Computed values

Crystal  Case  Functional  Remark  Minimum log10 ratio of the uptake rate on Cu(111) to that on Al$_{2}$O$_{3}$ at 150 °C  Minimum log10 ratio of the uptake rate on Cu(111) to that on Al$_{2}$O$_{3}$ at 350 °C
bare Cu(111) versus amorphous Al2O3 with 7.2 OH per nm²  initial uptake of (cyclopentadienyl)trimethoxohafnium with no inhibitor, precursor at 10 Pa  transition-state theory on optB88-vdW//r2SCAN+rVV10 (no better than guessing on published processes)  r2SCAN+rVV10 missed its lab check on sticking probabilities; first steps on ideal surfaces, not a film's selectivity; one patch of a glass that a learned potential made; the limits are for a further step that takes 1 s or no time; the slab has a lower form; this approach missed its lab check on selectivity  -5.4  -7.3